r2SCAN+rVV10 run on restructured hydroxylated hexagonal La2O3(0001) carrying OH, following ligand exchange of 10.0 OH nm⁻² for Br, cell area 1.20 nm² (remark: a rebuilt layer, which a real surface needn't reach) finished: mean Bader charge of lifted surface La bonded to 5 Br from the added atoms, before modification = 2.15 e, mean Bader charge on the modified surface, lifted La bonded to 5 added Br = 2.06 e, average pre-modification La–O bond distance over the unbroken backbonds of lifted surface La coordinated to 5 added Br = 2.479 Å, ⟨d(La–O)⟩ after modification (unbroken back bonds, lifted surface La bound to 5 added Br) = 2.286 Å
r2SCAN+rVV10 run on hydroxylated monoclinic ZrO2(-111), with 4.5 bridging OH per nm², surface O atom (bonded to 3 Zr, and to Zr of the adsorbate; 0.8 Å below the adsorbate-free surface's top heavy atom) beside the adsorbed product of the step O-H* + ZrCp(NMe2)3 → O-Zr(C5H5)(NMe2)2* + HNMe2, coverage 0.75 per nm² (remark: the product may have lower forms) finished: minimum bond distance r_min(O–Zr) = 2.21 Å, length of the longest oxygen–zirconium bond = 2.38 Å, d(O–Zr_ads) = 2.21 Å
LDA run on In-substituted AlN in the layered hexagonal phase, kept flat, with In at 8.33% cation-site occupancy, fully relaxed, single Al44In4N48 SQS (remark: not checked against measurements) finished: energy relative to the wurtzite phase = 234.2 meV per formula unit
PBEsol run on H at the bcc Mo Σ19 (116)[1-10] symmetric tilt boundary, one solute per 0.61 nm² of boundary area (remark: only its sign in r2SCAN was checked against measurements) finished: Rice-Wang change in work of separation per solute atom, solute left in its as-cleaved position (negative if embrittling) = -0.28 eV
ωB97M-V//ωB97X-D3(BJ) run on the gas-phase dissociation TMDSO⁺ → CH3SiH(O)CH3 + SiHMe2⁺, parent molecule: 1,1,3,3-tetramethyldisiloxane (remark: not checked against measurements) finished: energy change on dissociation at 0 K = 2.96 eV
HSE06 run on Si, Y in an interstitial position, total spin moment of 0 μB in the +3 charge state and 1 μB in the +2 charge state finished: ε(3+/2+) − Ev = 0.26 eV, Ec − ε(3+/2+) = 0.88 eV
r2SCAN+rVV10 run on (111)-oriented SrF2 surface, ligand transfer F* + Al(CH3)3 → CH3* + AlF(CH3)2, which hands CH3 to a top Sr atom (originally bonded to 7 F), cell area 1.29 nm² (remark: the ligand ends on another atom) finished: C-Sr distance in the product between the atoms that were meant to bond = 4.96 Å
r2SCAN+rVV10//rev-vdW-DF2 run on CO on the (0001) surface of ruthenium precovered with 9.8 oxygen atoms per nm², A = 1.02 nm² (remark: the same calculation in rev-vdW-DF2 missed its lab check on clean surfaces) finished: energy of adsorption (negative = exothermic) = -1.96 eV, change in adsorption energy relative to the clean surface (positive = weaker binding) = 0.25 eV